Calculated properties

compound  space group  case  functional  remark  result
H interstitial near the interfaces of a Hf0.5Zr0.5O2/SiO2/Si(001) gate stack  -  6.5 Å into the Si from interface 1, the upper (001) face of Si against SiO2, bonded to 2 Si at charge +1, bonded to 1 Si at charge -1, Fermi level at the VBM of Si, against H2 molecules  HISS  one site in one model; its depth differs with its charge; not checked against measurements  formation energy (charge -1) 2.80 eV
gaseous MnH2  -  name: manganese dihydride  binary-encounter-Bethe (BEB) theory on Hartree-Fock orbitals with an ωB97M-V threshold  not checked against measurements  electron-impact ionization rate coefficient (Maxwellian electrons, kT = 2 eV) 2.4e-16 m³/s
bare GaSb(110)  -  reaction GeH4(g) → GeH3* + H* (dissociative adsorption; GeH3 goes to the Ga atom and H to the Sb atom) at two bonded surface atoms (bare Ga and bare Sb), 1.58 nm² surface cell  r2SCAN+rVV10  -  Bader charge of the reacting Sb atom at the transition state -0.18 e; Bader charge of the reacting Ga atom at the transition state 0.38 e; Bader charge of the reacting Ge atom at the transition state 0.94 e; Bader charge of the reacting H atom at the transition state -0.28 e
Mo  Im-3m  ordered alloy with Al on 1 of 16 Mo sites, neutral Mo15Al cell of symmetry Pm-3m, in tension along [100], other stresses relaxed  DFT (r2SCAN)  -  distance between the Mo-Mo neighbours that the load stretches most (at 0% tensile strain) 3.170 Å; distance between the Mo-Mo neighbours that the load stretches most (at 1% tensile strain) 3.204 Å; distance between the Mo-Mo neighbours that the load stretches most (at 2.5% tensile strain) 3.256 Å; distance between the Mo-Mo neighbours that the load stretches most (at 5% tensile strain) 3.343 Å; distance between the Mo-Mo neighbours that the load stretches most (at 7.5% tensile strain) 3.429 Å; distance between the Mo-Mo neighbours that the load stretches most (at 10% tensile strain) 3.514 Å
polar orthorhombic Hf0.5Zr0.5O2 (space group Pca2₁)  -  Hf16Zr16O64 SQS supercell, one configuration, matched to the polar phase's (011) plane at -3% biaxial strain, own lowest-energy orientation  DFT-PBEsol  not checked against measurements  energy relative to the polar Pca21 film 0.0 meV per formula unit
alpha-quartz SiO2  P3221  C on O's site next to interstitial K, in its lowest form at each charge  hybrid DFT (HSE06)  the supercell may bias an open shell's anisotropy; depends on the cell's size; not checked against measurements  slope of the formation energy with tensile biaxial strain in the (001) plane (charge +1, Fermi level at the valence band top) -168 meV/%; slope of the formation energy with tensile strain under uniaxial stress along [100] (charge +1, Fermi level at the valence band top, minimum over orientations) -122 meV/%; slope of the formation energy with tensile strain under uniaxial stress along [100] (charge +1, Fermi level at the valence band top, maximum over orientations) -54 meV/%
clean Al(111)  -  surface Al atom (bonded to 9 Al, and to Co of the adsorbate; 0.1 Å above the adsorbate-free surface's top heavy atom) beside the adsorbed product of the step CoCp2 → Co(C5H5)* + C5H5*, 0.91 nm⁻² coverage  PBEsol ΔSCF on r2SCAN+rVV10 geometries  its lab check passed, but had no case like this; the product may have lower forms  core-level Al 2p3/2 binding energy (from the Fermi level, calibrated to one measured line) 72.86 eV; core-level Al 2p3/2 binding-energy shift (relative to the substrate's own line) 0.21 eV
a single Hf adatom on Ir(100)  -  -  r2SCAN+rVV10  -  energy change on exchange with a surface atom 0.145 eV
monoclinic gallium oxide  -  carbon–titanium defect pair (C(O)–Ti(Ga)), charge +1, on the O site with 3 Ga at 1.84 to 1.94 Å and the Ga site with 6 O at 1.94 to 2.07 Å, atom: O with 2 Ga at 1.86 to 2.01 Å and 1 Ti at 1.90 Å, 1.9 Å from the defect  r2SCAN ΔSCF  such values missed their lab check  core-level O 1s binding-energy shift (relative to the same site in the perfect crystal) 0.54 eV; core-level O 1s binding-energy shift (relative to the mean over O's sites in the perfect crystal) 0.31 eV; initial-state part of the O 1s shift (relative to the same site in the perfect crystal) 0.80 eV; final-state (screening) part of the O 1s shift (relative to the same site in the perfect crystal) -0.26 eV
short-circuited W(110)/Hf0.5Zr0.5O2(001)/W(110) capacitor with a polar Pca2_1 film  -  8 cation planes thick, ordered alloy, bcc W strained to fit the film, abrupt single-domain model, polarization counted from cubic fluorite, with 1/2 O added and 1/2 H added for each outermost cation at its top interface  TASK on r2SCAN+rVV10 geometries  not checked against measurements; such voltages were far off in lab checks, mostly with the wrong sign  built-in voltage (top electron barrier minus bottom, at zero displacement field) -0.10 V
gas-phase ligand exchange between RuCl4 and Al(C2H5)3 to form Ru(C2H5)Cl3 and Al(C2H5)2Cl  -  -  transition-state theory with Eckart tunneling on ωB97M-V//ωB97X-D3(BJ) (ωB97X-V for some structures)  not checked against measurements; a ground state's spin is unsure; part of the path wasn't followed, so the barrier may be higher; overstated, as the saddle lies below the reactants  log10 of the reaction probability per collision (100 °C, high-pressure limit) -1.2; log10 of the reaction probability per collision (200 °C, high-pressure limit) -2.2; log10 of the reaction probability per collision (300 °C, high-pressure limit) -2.8; log10 of the reaction probability per collision (400 °C, high-pressure limit) -3.2
amorphous In-Zn oxide (In:Zn = 1:2)  -  Zn atom (bonded to 5 O; to 4 O without the defect; 3.44 Å from the defect) at interstitial H (charge -1; as H on metal; nearest metals In at 1.8 Å, Zn at 1.9 Å, Zn at 2.1 Å, In at 2.9 Å and In at 2.9 Å)  LAK on r2SCAN geometries  such values missed their lab check; a learned potential made the glass; usually not the lowest form at this charge  quadrupole coupling C_Q of ⁶⁷Zn -18.5 MHz
Ru2 Si1  Pnma  free-standing 0.8 nm thick (010) film, number of atomic layers: 4, T: 300 K, transport axis: [001]  PBEsol + non-self-consistent spin-orbit coupling on rescaled r2SCAN geometries  not checked against measurements  ballistic conductance per width 3.03 G₀/nm; ballistic conductance per cross-sectional area 0.294 ×10¹⁵ S/m²; ratio to the bulk's ballistic conductance per area 0.577; ratio to the bulk's conductivity (at the same constant relaxation time) 0.393
diamond cubic silicon  Fd-3m  arsenic–silicon defect pair (As(Si)–Si(i)), M_tot = 0 μ_B at q = +1, M_tot = 1 μ_B at q = 0  hybrid DFT (HSE06)  it has rearranged away from the named sites  transition level above valence band (+1/0) 0.39 eV; transition level below conduction band (+1/0) 0.75 eV
interstitially incorporated La in amorphous Ru72B28  -  optimized from starting points in the largest free-volume pockets, avg. over sites  DFT (r2SCAN)  a learned potential made the glass  Bader charge of La (at the easiest hop's saddle) 1.35 e; Bader volume of La (at the easiest hop's saddle) 17.9 Å³; magnetic moment of La (at the easiest hop's saddle) 0 μB; distance from La to its nearest atom (at the easiest hop's saddle) 2.68 Å
hydrogen interstitial defect in a-In-Sn-O, In/Sn = 5/1  -  155-atom supercell, sample 4  r2SCAN + transition-state theory  a learned potential made the glass; the activation energy is too high, to judge by measurements on In-Ga-Zn oxides  activation energy of the defect's diffusivity (charge +1, 100 to 400 °C) 1.47 eV; log10 of the diffusivity's Arrhenius prefactor in cm²/s (charge +1, 100 to 400 °C) -1.4